Formula	Symmetry	Case	Method	Result
Mg3ZnO4	Pmmm	+2% biaxial strain in the (100) plane	DFT (PBEsol)	min. optical phonon freq. at Γ (imag. as negative) 140.1 cm⁻¹; direction-averaged optical dielectric constant 3.687; direction-averaged n(0) 1.920
CdMgSeTe	R3m	-	PET-OMat-S+D3(BJ) (machine-learned potential)	min. optical phonon freq. at Γ (imag. as negative) 35.10 cm⁻¹
IrVGe	No. 111	-	PET-OMat-S (machine-learned potential)	min. optical phonon freq. at Γ (imag. as negative) 95.41 cm⁻¹
Ni3Ag	Pmm2	-	DFT (PBEsol)	min. optical phonon freq. at Γ (imag. as negative) 105.7 cm⁻¹
MnNaSb2	No. 129	-	PET-OMat-S (machine-learned potential)	min. optical phonon freq. at Γ (imag. as negative) -93.93 cm⁻¹
Al2Ga2N3Sb	No. 8	-	PET-OMAD-S (machine-learned potential)	min. optical phonon freq. at Γ (imag. as negative) 91.46 cm⁻¹
B7PAs2Sb4	No. 160	-	PET-OMAD-S (machine-learned potential)	min. optical phonon freq. at Γ (imag. as negative) 51.74 cm⁻¹
Fe6MnGe6	No. 71	-	MACE-MPA-0 (machine-learned potential)	min. optical phonon freq. at Γ (imag. as negative) 18.59 cm⁻¹
Zn2Co4HfGe	No. 123	-	DFT (PBEsol)	min. optical phonon freq. at Γ (imag. as negative) 135.0 cm⁻¹
BiHfSr2O6	No. 146	-	SevenNet-l3i5 (machine-learned potential)	min. optical phonon freq. at Γ (imag. as negative) 70.49 cm⁻¹
SnPt6Ta	No. 123	-	MACE-MPA-0 (machine-learned potential)	min. optical phonon freq. at Γ (imag. as negative) 56.94 cm⁻¹
B3Al4As6Sb	Imm2	-	PET-MAD-S 1.6 (machine-learned potential)	min. optical phonon freq. at Γ (imag. as negative) 56.45 cm⁻¹
Pt3Co2Rh2Ir	No. 69	-	MACE-MPA-0 (machine-learned potential)	min. optical phonon freq. at Γ (imag. as negative) 58.22 cm⁻¹
ordered Ga0.25Al0.75P	No. 25	(100)-plane biaxial strain: +0.75%	DFT (PBEsol)	min. optical phonon freq. at Γ (imag. as negative) 99.41 cm⁻¹; direction-averaged optical dielectric constant 8.918; direction-averaged n(0) 2.986
AlRuCo	No. 107	-	DFT (PBEsol)	min. optical phonon freq. at Γ (imag. as negative) 227.2 cm⁻¹
Zn2MoTi3	No. 65	-	SevenNet-l3i5 (machine-learned potential)	min. optical phonon freq. at Γ (imag. as negative) 17.97 cm⁻¹
Ba4O3	R-3m	-	MACE-MPA-0 (machine-learned potential)	min. optical phonon freq. at Γ (imag. as negative) 29.84 cm⁻¹
CdNi8	No. 139	-	DFT (PBEsol)	min. optical phonon freq. at Γ (imag. as negative) 137.2 cm⁻¹
C4H5N3O2	No. 1	at p = 3 GPa	r²SCAN+D3(BJ)	min. optical phonon freq. at Γ (imag. as negative) 105.1 cm⁻¹
CoRu2Ta	No. 25	-	SevenNet-l3i5 (machine-learned potential)	min. optical phonon freq. at Γ (imag. as negative) 54.57 cm⁻¹
C6H22Br4N2Sn	P-1	at 3 GPa	rVV10	min. optical phonon freq. at Γ (imag. as negative) 42.58 cm⁻¹
Zr6RuIn2	P-62m	-	HSEsol	min. optical phonon freq. at Γ (imag. as negative) 69.95 cm⁻¹
CoHfGe2	No. 129	-	hybrid DFT (HSE06)	min. optical phonon freq. at Γ (imag. as negative) 97.81 cm⁻¹
MgAsF5	No. 71	-	DFT (PBEsol)	min. optical phonon freq. at Γ (imag. as negative) -267.3 cm⁻¹; direction-averaged optical dielectric constant 2.726; direction-averaged n(0) 1.651